Calculated properties

With r2SCAN+U, we obtain for PaZrMoO6 [P-31c] a 4d orbital population per Mo atom (occupied states) of 4.0, a normalized first moment of the occupied Mo 4d projected density of states about the VBM of -2.33 eV, a 2p orbital population per O atom (occupied states) of 4.8 and a normalized first moment of the occupied O 2p projected density of states about the VBM of -3.06 eV.

With r2SCAN+rVV10, we obtain for C16H14IN5 [P21] a 2p orbital population per C atom (occupied states) of 2.8, a normalized first moment of the occupied C 2p projected density of states about the VBM of -4.80 eV, a 1s orbital population per H atom (occupied states) of 0.7, a normalized first moment of the occupied H 1s projected density of states about the VBM of -5.67 eV, a 2p orbital population per N atom (occupied states) of 3.3 and a normalized first moment of the occupied N 2p projected density of states about the VBM of -4.74 eV.

With r2SCAN, we obtain for Ca2RhPdSn4 [Amm2] a 5p orbital population per Sn atom (occupied states) of 3.0 and a mean energy of the filled tin 5p states measured from the Fermi level of -3.06 eV.

With r2SCAN, we obtain for Ag2In4Ga [C2/m] a 4s orbital population per Ga atom (occupied states) of 1.2, a mean energy of the filled gallium 4s states measured from the Fermi level of -6.43 eV, a 4p orbital population per Ga atom (occupied states) of 2.3 and a mean energy of the filled gallium 4p states measured from the Fermi level of -3.45 eV.

With r2SCAN+rVV10, we obtain for NiH6I2 [C2/m] a 3d orbital population per Ni atom (occupied states) of 8.8, a normalized first moment of the occupied Ni 3d projected density of states about the VBM of -1.05 eV, a 1s orbital population per H atom (occupied states) of 1.0, a normalized first moment of the occupied H 1s projected density of states about the VBM of -5.54 eV, a 5p orbital population per I atom (occupied states) of 5.2 and a normalized first moment of the occupied I 5p projected density of states about the VBM of -2.87 eV.

Calculations on C8H24F6N7NiP [P-1] with r2SCAN+rVV10 yield a 3d orbital population per Ni atom (occupied states) of 8.3, a normalized first moment of the occupied Ni 3d projected density of states about the VBM of -1.70 eV, a 2p orbital population per C atom (occupied states) of 3.0, a normalized first moment of the occupied C 2p projected density of states about the VBM of -5.94 eV, a 3p orbital population per P atom (occupied states) of 0.8 and a normalized first moment of the occupied P 3p projected density of states about the VBM of -9.54 eV.

Calculations on Rb2KSbSe4 [I-42m] with r2SCAN+rVV10 yield a 5p orbital population per Sb atom (occupied states) of 2.6, a 4p orbital population per Se atom (occupied states) of 4.8 and a normalized first moment of the occupied Se 4p projected density of states about the VBM of -1.13 eV.

With r2SCAN, we obtain for LuFe6Ge6 [P6/mmm] a 4s orbital population per Ge atom (occupied states) of 1.4, a mean energy of the filled germanium 4s states measured from the Fermi level of -9.41 eV, a 4p orbital population per Ge atom (occupied states) of 3.0 and a mean energy of the filled germanium 4p states measured from the Fermi level of -4.16 eV.